{"compound": "tetragonal TiRh₄Al₃", "space_group": "P4/mmm, #123", "method": "r²SCAN", "Ti 3d partial density of states at the Fermi level per eV per Ti atom": 0.79, "Rh 4d partial density of states at the Fermi level per eV per Rh atom": 0.59, "Al 3p partial density of states at the Fermi level per eV per Al atom": 0.22}
{"compound": "La2TiN3", "space_group": "C2/c", "method": "r²SCAN", "La 5d partial density of states at the Fermi level per eV per La atom": 0.58, "La 4f partial density of states at the Fermi level per eV per La atom": 0.079, "Ti 3d partial density of states at the Fermi level per eV per Ti atom": 0.54, "N 2p partial density of states at the Fermi level per eV per N atom": 0.065}
{"compound": "monoclinic InZr₅S₈", "space_group": "Cm, #8", "method": "r²SCAN", "In 5s partial density of states at the Fermi level per eV per In atom": 0.029, "In 5p partial density of states at the Fermi level per eV per In atom": 0.18, "Zr 4d partial density of states at the Fermi level per eV per Zr atom": 1.14, "S 3p partial density of states at the Fermi level per eV per S atom": 0.10}
{"compound": "PuGa2", "space_group": "P6/mmm", "method": "r²SCAN", "Pu 6d partial density of states at the Fermi level per eV per Pu atom": 0.59, "Pu 5f partial density of states at the Fermi level per eV per Pu atom": 1.12, "Ga 4s partial density of states at the Fermi level per eV per Ga atom": 0.006, "Ga 4p partial density of states at the Fermi level per eV per Ga atom": 0.24}
{"compound": "monoclinic La₂GaGe₂", "space_group": "C2/m, #12", "method": "r²SCAN", "La 5d partial density of states at the Fermi level per eV per La atom": 0.32, "La 4f partial density of states at the Fermi level per eV per La atom": 0.058, "Ga 4s partial density of states at the Fermi level per eV per Ga atom": 0.026, "Ga 4p partial density of states at the Fermi level per eV per Ga atom": 0.11, "Ge 4s partial density of states at the Fermi level per eV per Ge atom": 0.012, "Ge 4p partial density of states at the Fermi level per eV per Ge atom": 0.14}
{"compound": "Ca2RhAg", "space_group": "P4/mmm", "method": "r²SCAN", "Ca 3d partial density of states at the Fermi level per eV per Ca atom": 0.18, "Rh 4d partial density of states at the Fermi level per eV per Rh atom": 0.21, "Ag 4d partial density of states at the Fermi level per eV per Ag atom": 0.013}
{"compound": "Cu3Ag2Ga8", "space_group": "P2/m", "method": "r²SCAN", "Cu 3d partial density of states at the Fermi level per eV per Cu atom": 0.10, "Ag 4d partial density of states at the Fermi level per eV per Ag atom": 0.072, "Ga 4s partial density of states at the Fermi level per eV per Ga atom": 0.091, "Ga 4p partial density of states at the Fermi level per eV per Ga atom": 0.30}
{"compound": "hexagonal Sr₂NiAuP₂", "space_group": "P6̄m2, #187", "method": "r²SCAN", "Sr 4d partial density of states at the Fermi level per eV per Sr atom": 0.11, "Ni 3d partial density of states at the Fermi level per eV per Ni atom": 0.78, "Au 5d partial density of states at the Fermi level per eV per Au atom": 0.069, "P 3p partial density of states at the Fermi level per eV per P atom": 0.25}
{"compound": "rhombohedral Tl₄Y₃PaTe₈", "space_group": "R3̄m, #166", "method": "r²SCAN+rVV10", "Te 5p partial density of states at the Fermi level per eV per Te atom": 0.025}
{"compound": "tetragonal Rh₃PdZn₄", "space_group": "I4/mmm, #139", "method": "r²SCAN", "Rh 4d partial density of states at the Fermi level per eV per Rh atom": 0.66, "Pd 4d partial density of states at the Fermi level per eV per Pd atom": 0.24, "Zn 3d partial density of states at the Fermi level per eV per Zn atom": 0.013}
{"compound": "tetragonal ScNi₄P₃", "space_group": "P4/mmm, #123", "method": "r²SCAN", "Sc 3d partial density of states at the Fermi level per eV per Sc atom": 0.65, "Ni 3d partial density of states at the Fermi level per eV per Ni atom": 0.62, "P 3p partial density of states at the Fermi level per eV per P atom": 0.29}
{"compound": "tetragonal Sr₂Pt₃GaSn₄", "space_group": "P4̄m2, #115", "method": "r²SCAN", "Sr 4d partial density of states at the Fermi level per eV per Sr atom": 0.35, "Pt 5d partial density of states at the Fermi level per eV per Pt atom": 0.23, "Ga 4s partial density of states at the Fermi level per eV per Ga atom": 0.096, "Ga 4p partial density of states at the Fermi level per eV per Ga atom": 0.23, "Sn 5s partial density of states at the Fermi level per eV per Sn atom": 0.048, "Sn 5p partial density of states at the Fermi level per eV per Sn atom": 0.39}
{"compound": "Ti2PdPt", "space_group": "P4/mmm", "method": "r²SCAN", "Ti 3d partial density of states at the Fermi level per eV per Ti atom": 1.01, "Pd 4d partial density of states at the Fermi level per eV per Pd atom": 0.23, "Pt 5d partial density of states at the Fermi level per eV per Pt atom": 0.22}
{"compound": "MgIr2Ge2", "space_group": "P4/nmm", "method": "r²SCAN", "Ir 5d partial density of states at the Fermi level per eV per Ir atom": 0.34, "Ge 4s partial density of states at the Fermi level per eV per Ge atom": 0.047, "Ge 4p partial density of states at the Fermi level per eV per Ge atom": 0.27}
{"compound": "tetragonal Sc₂CoRu₅B₂", "space_group": "P4/mbm, #127", "method": "r²SCAN", "Sc 3d partial density of states at the Fermi level per eV per Sc atom": 0.29, "Co 3d partial density of states at the Fermi level per eV per Co atom": 0.44, "Ru 4d partial density of states at the Fermi level per eV per Ru atom": 0.98, "B 2p partial density of states at the Fermi level per eV per B atom": 0.21}
{"compound": "tetragonal Ti₄NbRh₅", "space_group": "P4/mmm, #123", "method": "r²SCAN", "Ti 3d partial density of states at the Fermi level per eV per Ti atom": 0.89, "Nb 4d partial density of states at the Fermi level per eV per Nb atom": 0.68, "Rh 4d partial density of states at the Fermi level per eV per Rh atom": 0.33}
{"compound": "Ti2VIr", "space_group": "P42/mmc", "method": "r²SCAN", "Ti 3d partial density of states at the Fermi level per eV per Ti atom": 0.78, "V 3d partial density of states at the Fermi level per eV per V atom": 0.84, "Ir 5d partial density of states at the Fermi level per eV per Ir atom": 0.27}
{"compound": "orthorhombic Ga₅Bi", "space_group": "Cmmm, #65", "method": "r²SCAN", "Ga 4s partial density of states at the Fermi level per eV per Ga atom": 0.095, "Ga 4p partial density of states at the Fermi level per eV per Ga atom": 0.25, "Bi 6s partial density of states at the Fermi level per eV per Bi atom": 0.053, "Bi 6p partial density of states at the Fermi level per eV per Bi atom": 0.40}
{"compound": "orthorhombic gallium bismuthide", "space_group": "Cmcm, #63", "method": "r²SCAN+rVV10", "Ga 4s partial density of states at the Fermi level per eV per Ga atom": 0.091, "Ga 4p partial density of states at the Fermi level per eV per Ga atom": 0.28, "Bi 6s partial density of states at the Fermi level per eV per Bi atom": 0.039, "Bi 6p partial density of states at the Fermi level per eV per Bi atom": 0.46}
{"compound": "TiPd6Ag", "space_group": "P4/mmm", "method": "r²SCAN", "Ti 3d partial density of states at the Fermi level per eV per Ti atom": 0.82, "Pd 4d partial density of states at the Fermi level per eV per Pd atom": 0.77, "Ag 4d partial density of states at the Fermi level per eV per Ag atom": 0.13}
{"compound": "orthorhombic PdAg₂Au₃", "space_group": "Fddd, #70", "method": "r²SCAN", "Pd 4d partial density of states at the Fermi level per eV per Pd atom": 0.25, "Ag 4d partial density of states at the Fermi level per eV per Ag atom": 0.050, "Au 5d partial density of states at the Fermi level per eV per Au atom": 0.080}
{"compound": "monoclinic Cu₄AuAl", "space_group": "C2/m, #12", "method": "r²SCAN", "Cu 3d partial density of states at the Fermi level per eV per Cu atom": 0.10, "Au 5d partial density of states at the Fermi level per eV per Au atom": 0.082, "Al 3p partial density of states at the Fermi level per eV per Al atom": 0.46}
{"compound": "tetragonal La₂Ni₄AuAs₃", "space_group": "P4̄m2, #115", "method": "r²SCAN", "La 5d partial density of states at the Fermi level per eV per La atom": 0.43, "La 4f partial density of states at the Fermi level per eV per La atom": 0.081, "Ni 3d partial density of states at the Fermi level per eV per Ni atom": 0.60, "Au 5d partial density of states at the Fermi level per eV per Au atom": 0.090, "As 4s partial density of states at the Fermi level per eV per As atom": 0.020, "As 4p partial density of states at the Fermi level per eV per As atom": 0.30}
{"compound": "Sr5Pd2Au2", "space_group": "Cmce", "method": "r²SCAN", "Sr 4d partial density of states at the Fermi level per eV per Sr atom": 0.50, "Pd 4d partial density of states at the Fermi level per eV per Pd atom": 0.085, "Au 5d partial density of states at the Fermi level per eV per Au atom": 0.024}